Simulation summary

DD-PBE0 on HSE06 geometries run on α-Al2O3 in R-3c, C on Al's site next to Zr on Al's site, charge +1, spin 1/2, about C3 symmetry, nucleus: Al with 6 O at 1.84 to 1.96 Å, 2.96 Å from the atom with the most spin, mean of 3 alike (remark: this charge is never the stable one; the isotropic part lacks core polarization) finished: ²⁷Al isotropic hyperfine coupling constant = 5.16 MHz, axial part b of the aluminum-27 hyperfine interaction (A∥ = A_iso + 2b) = 0.93 MHz
hybrid DFT (HSE06) run on 2H-AlN, substitutional platinum on the aluminum site, charge -1, spin 1, about Cs symmetry, nucleus: Al with 4 N at 1.85 to 1.91 Å, 3.03 Å from the atom with the most spin (remark: the isotropic part lacks core polarization) finished: ²⁷Al isotropic hyperfine coupling constant = -3.94 MHz, axial part b of the aluminum-27 hyperfine interaction (A∥ = A_iso + 2b) = 0.54 MHz